M-phase (P21/c) HfO2 (-111) film with 6 layers of metal ions and vacuum on both sides, p(2×1), clean surfaces, 2 substitutional Al at Hf sites with 1 O vacancy per 87 Å² cell, dopants in the middle of the film
functional: r2SCAN+rVV10
remark: not checked against measurements
mean doping-induced bond-vector change in cation layer 1 from the surface, averaged over both faces: 0.02 Å
mean doping-induced bond-vector change in cation layer 2 from the surface, averaged over both faces: 0.05 Å
mean doping-induced bond-vector change in cation layer 3 from the surface, averaged over both faces: 0.20 Å

decomposition of (CH3)3CNH2* to CH3C(CH2)(CH3)NH2* + H* over Rh(111) in the presence of coadsorbed cyclopentadienyl (Cp) at 1.9 nm⁻², supercell area of 1.57 nm²
functional: RPBE//rev-vdW-DF2
remark: the reactant is unbound in this method, so this means little
activation barrier relative to the adsorbed reactant: 1.09 eV